Simulation summary

1. Ir on Ta's site in amorphous Ta39Al14N47, mean over sites: PBEsol on r2SCAN geometries (remark: not checked against measurements; a learned potential made the glass) substitutional energy with respect to bulk iridium and bulk tantalum 2.35 eV
2. O_Cu in the outermost atomic layer of Cu(111), O relaxes off the site: rev-vdW-DF2 (remark: this method missed its lab check on pure metals) formation energy of substitutional O on the Cu site relative to H2O(g) − H2(g) and Cu(s) 1.62 eV, impurity segregation energy, E(this site) − E(same site type 4.1 Å deep) -0.92 eV
3. Rh(110) slab with a single Br-for-Rh substitution at 1.2 Å depth, Br relaxes off the site: rev-vdW-DF2 (remark: this method missed its lab check on pure metals) E_f(Br_Rh) vs. HBr(g) − 0.5 H2(g) and solid Rh -0.66 eV, impurity segregation energy, E(this site) − E(same site type 5.2 Å deep) -3.66 eV
4. substitutional Pt at the Ni site 0.3 Å below the Ni/Si-terminated NiSi(111) surface, axes b < a < c: r2SCAN+rVV10 on rescaled rev-vdW-DF2 geometries (remark: the same calculation in rev-vdW-DF2 missed its lab check on pure metals) substitution energy of Pt for Ni relative to solid Pt and ferromagnetic bulk Ni -0.81 eV, impurity segregation energy, E(this site) − E(same site type 4.0 Å deep) -0.55 eV
5. Si-terminated NiSi2(111) surface with one Si atom at 4.6 Å depth replaced by Br: RPBE on rescaled rev-vdW-DF2 geometries (remark: the same calculation in rev-vdW-DF2 missed its lab check on pure metals) E_f(Br_Si) vs. HBr(g) − 0.5 H2(g) and solid Si 3.71 eV
6. Cu on Ta's site in amorphous Ta40W35Si25, mean over sites: PBEsol on r2SCAN geometries (remark: not checked against measurements; a learned potential made the glass; only 2 sites gave a value) substitutional energy with respect to bulk copper and bulk tantalum 1.00 eV
7. Ir on Ta's site in amorphous Ta4N5, mean over sites: RPBE on r2SCAN geometries (remark: not checked against measurements; a learned potential made the glass) substitutional energy with respect to bulk iridium and bulk tantalum 2.21 eV
8. substitutional N at the Co site 3.0 Å below the Co/Si-terminated CoSi(100) surface, N relaxes off the site: r2SCAN+rVV10 on rescaled rev-vdW-DF2 geometries (remark: the same calculation in rev-vdW-DF2 missed its lab check on pure metals; the slab may have a lower magnetic state; the clean slab may be magnetic) substitution energy of N for Co (N referenced to gas-phase NH3 minus 3/2 H2, Co to ferromagnetic bulk Co) 3.61 eV
9. C_Ti in the outermost atomic layer of Ti(0001), C relaxes off the site: BEEF-vdW on rescaled rev-vdW-DF2 geometries (remark: the same calculation in rev-vdW-DF2 missed its lab check on pure metals; magnetic, but relaxed without spin; a whole plane shifted sideways, so it may depend on the slab's size) E_sub (C from CH4(g) − 2 H2(g), Ti to Ti(s)) 1.11 eV
10. Pd(111) slab with a single Mo-for-Pd substitution at 2.3 Å depth: BEEF-vdW on rescaled rev-vdW-DF2 geometries (remark: the same calculation in rev-vdW-DF2 missed its lab check on pure metals) formation energy of substitutional Mo on the Pd site (referenced to the elemental solids) -1.17 eV, impurity segregation energy, E(this site) − E(same site type 4.5 Å deep) -0.16 eV
11. Cu_Ti in a-TiB2, mean over sites: r2SCAN (remark: not checked against measurements; a learned potential made the glass) substitutional energy with respect to bulk copper and bulk titanium 2.52 eV
12. Si-terminated PtSi(011) surface with one Si atom at 3.1 Å depth replaced by P, axes b < a < c: rev-vdW-DF2 (remark: this method missed its lab check on pure metals) substitutional impurity formation energy (μ_P set by gaseous PH3 minus 3/2 H2, μ_Si by bulk solid Si) 0.76 eV, impurity segregation energy, E(this site) − E(same site type 5.1 Å deep) 0.11 eV
13. Al/Ru-terminated RuAl(110) with one Ru atom 4.2 Å below the surface replaced by N, N relaxes off the site: RPBE on rescaled rev-vdW-DF2 geometries (remark: the same calculation in rev-vdW-DF2 missed its lab check on pure metals) substitutional impurity formation energy (μ_N set by gaseous NH3 minus 3/2 H2, μ_Ru by bulk solid Ru) 3.11 eV
14. Rh_W in a-W64B20N16, mean over sites: PBEsol on r2SCAN geometries (remark: not checked against measurements; a learned potential made the glass) substitutional energy with respect to bulk rhodium and bulk tungsten -0.19 eV
15. Mo_Ta in the outermost atomic layer of Ta(110): r2SCAN+rVV10 on rescaled rev-vdW-DF2 geometries (remark: the same calculation in rev-vdW-DF2 missed its lab check on pure metals) formation energy of substitutional Mo on the Ta site (referenced to the elemental solids) -0.18 eV, impurity segregation energy, E(this site) − E(same site type 4.6 Å deep) 0.22 eV
16. Rh substituting for one Mo atom at a depth of 1.1 Å in Si-terminated tetragonal MoSi2(112): RPBE on rescaled rev-vdW-DF2 geometries (remark: the same calculation in rev-vdW-DF2 missed its lab check on pure metals) formation energy of substitutional Rh on the Mo site (referenced to the elemental solids) -0.24 eV, impurity segregation energy, E(this site) − E(same site type 5.0 Å deep) -0.69 eV
17. one boron atom incorporated on the silicon sublattice in the outermost plane of the silicon-terminated (10-12) face of NbSi2, B relaxes off the site: rev-vdW-DF2 (remark: this method missed its lab check on pure metals) substitutional impurity formation energy (μ_B set by gaseous BH3 minus 3/2 H2, μ_Si by bulk solid Si) 0.17 eV, impurity segregation energy, E(this site) − E(same site type 4.1 Å deep) -0.41 eV
18. Mo(110) slab with a single Sc-for-Mo substitution at 4.4 Å depth: BEEF-vdW on rescaled rev-vdW-DF2 geometries (remark: the same calculation in rev-vdW-DF2 missed its lab check on pure metals) formation energy of substitutional Sc on the Mo site (referenced to the elemental solids) -0.20 eV
19. substitutional As at a top-layer Co site of the Co/Si-terminated CoSi2(110) surface: rev-vdW-DF2 (remark: this method missed its lab check on pure metals) substitution energy of As for Co (As referenced to gas-phase AsH3 minus 3/2 H2, Co to ferromagnetic bulk Co) -0.62 eV, impurity segregation energy, E(this site) − E(same site type 3.8 Å deep) -2.20 eV
20. Al-terminated Al3Ti(110) with one Ti atom 4.0 Å below the surface replaced by Mo: rev-vdW-DF2 (remark: this method missed its lab check on pure metals) formation energy of substitutional Mo on the Ti site (referenced to the elemental solids) 0.16 eV
21. substitutional Nb at the Al site 4.4 Å below the Al/Ir-terminated IrAl(110) surface: r2SCAN+rVV10 on rescaled rev-vdW-DF2 geometries (remark: the same calculation in rev-vdW-DF2 missed its lab check on pure metals) formation energy of substitutional Nb on the Al site (referenced to the elemental solids) 1.80 eV
22. F in place of one Si atom in the top plane of the Si-terminated C49-TiSi2(021) surface, axes a < c < b, F relaxes off the site: rev-vdW-DF2 (remark: this method missed its lab check on pure metals; the real surface would probably be partly covered by its own adatoms) E_f(F_Si) vs. HF(g) − 0.5 H2(g) and solid Si -1.27 eV, impurity segregation energy, E(this site) − E(same site type 5.4 Å deep) -2.94 eV
23. Al-terminated Al3Ta(110) surface with one Al atom at 4.0 Å depth replaced by W: RPBE on rescaled rev-vdW-DF2 geometries (remark: the same calculation in rev-vdW-DF2 missed its lab check on pure metals) formation energy of substitutional W on the Al site (referenced to the elemental solids) 1.54 eV
24. Si-terminated TaSi2(10-12) surface with one Si atom at 0.4 Å depth replaced by P: rev-vdW-DF2 (remark: this method missed its lab check on pure metals) substitutional impurity formation energy (μ_P set by gaseous PH3 minus 3/2 H2, μ_Si by bulk solid Si) -1.09 eV, impurity segregation energy, E(this site) − E(same site type 4.2 Å deep) -0.66 eV
25. Ru on W's site in amorphous WN, mean over sites: RPBE on r2SCAN geometries (remark: not checked against measurements; a learned potential made the glass) substitutional energy with respect to bulk ruthenium and bulk tungsten 0.89 eV
26. Al(111) slab with a single Ni-for-Al substitution at 4.7 Å depth: r2SCAN+rVV10 on rescaled rev-vdW-DF2 geometries (remark: the same calculation in rev-vdW-DF2 missed its lab check on pure metals) substitutional formation energy referenced to ferromagnetic solid Ni and to solid Al -0.68 eV
27. Pt substituting for one W atom at a depth of 3.1 Å in Si-terminated tetragonal WSi2(112): rev-vdW-DF2 (remark: this method missed its lab check on pure metals) formation energy of substitutional Pt on the W site (referenced to the elemental solids) 0.50 eV, impurity segregation energy, E(this site) − E(same site type 5.1 Å deep) -0.45 eV
28. rhodium incorporated at one lattice site of the aluminum plane that terminates the (001) surface of theta-phase CuAl2, Rh relaxes off the site: BEEF-vdW on rescaled rev-vdW-DF2 geometries (remark: the same calculation in rev-vdW-DF2 missed its lab check on pure metals) formation energy of substitutional Rh on the Al site (referenced to the elemental solids) -0.93 eV, impurity segregation energy, E(this site) − E(same site type 4.7 Å deep) 0.01 eV
29. Rh_Ru in a-Ru50Ta50, mean over sites: r2SCAN (remark: not checked against measurements; a learned potential made the glass; only 2 sites gave a value) substitutional energy with respect to bulk rhodium and bulk ruthenium -0.43 eV
30. Br in place of one Co atom in the top plane of the ferromagnetic Co(0001) surface, Br relaxes off the site: BEEF-vdW on rescaled rev-vdW-DF2 geometries (remark: the same calculation in rev-vdW-DF2 missed its lab check on pure metals) ΔE_sub for μ(Br) = E(HBr gas) − ½ E(H2 gas) and μ(Co) = E(FM solid Co) -0.56 eV, impurity segregation energy, E(this site) − E(same site type 4.0 Å deep) -3.91 eV
31. In in place of one Si atom 2.7 Å below the Si-terminated IrSi(011) surface, axes b < a < c: BEEF-vdW on rescaled rev-vdW-DF2 geometries (remark: the same calculation in rev-vdW-DF2 missed its lab check on pure metals) substitutional impurity formation energy (μ_In set by gaseous InH3 minus 3/2 H2, μ_Si by bulk solid Si) -0.05 eV
32. Ru_Ta in a-TaC, mean over sites: PBEsol on r2SCAN geometries (remark: not checked against measurements; a learned potential made the glass) substitutional energy with respect to bulk ruthenium and bulk tantalum 1.76 eV